Calculated properties

Q: What does DFT-PBEsol give for monoclinic AlInGa2N3As [Cm]?
A: The ΔEf is -0.4 eV per atom.

Q: What does BEEF-vdW give for V3CrSe8 [P-3m1] (remark: doubtful: it includes the strain energy of another functional's geometry)?
A: The ΔEf is -0.6 eV per atom.

Task: estimate the DFT-r2SCAN result for CdZrO3 [Pnma].
Answer: conduction-band effective mass 0.37 m_0

Task: estimate the DFT (LDA) result for tetragonal Al4PBiSb2 [P-4m2].
Answer: ΔEf -0.1 eV per atom

Task: estimate the WC result for ZnFeP2O7 [P1] (remark: doubtful: it includes the strain energy of another functional's geometry).
Answer: ΔEf -1.9 eV per atom

Q: What does EAM (force field) give for monoclinic Ti5Al2 [C2/m] (at 6 GPa)?
A: The minimum optical phonon frequency ω_min at the Γ point (imaginary modes negative) is 121.0 cm-1.

Task: estimate the SG4 result for CuAgHgSnSe4 [I-4].
Answer: atomic volume 26 A^3/atom

Q: What does WC give for full-Heusler Co2MnGa (+1% biaxial strain in the (111) plane)?
A: The electronic density of states near the Fermi level (within about 0.2 eV) is 0.601 states/eV per atom, the average vF is 1.878 10⁵ m/s, the spin polarization near the Fermi level is 70.41 % and the highest spin magnetic moment among all atomic sites is 2.649 μ_B.
As measured, unstrained Co2MnGa (L21, Fm-3m) has an ordered moment of 3 μB (for Mn).

Task: estimate the PET-MAD-S 1.6 (machine-learned potential) result for monoclinic ordered Zr2Se0.5S0.5 [C2/m].
Answer: Voigt–Reuss–Hill shear modulus 44.80 GPa, aggregate Young's modulus Y (VRH) 117.8 GPa, highest Γ-point phonon frequency of the simulation cell 278.7 cm-1, energy relative to the composition-weighted average of Zr2S and Zr2Se in their P63/mmc forms 12.75 meV atom⁻¹, polycrystalline Poisson's ratio ν (Hill average) 0.315 and isotropic aggregate VP 5.180 km s⁻¹

Q: What does CAM-B3LYP give for CaVZnF6 [P312] (remark: without LO-TO splitting)?
A: The highest Γ-point phonon frequency is 453 cm-1.

Q: What does PBEsol+DMFT give for trigonal SrMn2Sb2 [P-3m1] (+2% biaxial strain in the (0001) plane) (remark: not the ground state)?
A: The maximum long-time d-shell magnetic moment in the paramagnetic phase is 3.776 μ_B and the largest instantaneous d-electron local moment is 3.881 μ_B.

Task: estimate the DFT-HSE06 result for KNbF6 [Fm-3m].
Answer: minimum optical phonon frequency ω_min at the Γ point (imaginary modes negative) 22.32 cm-1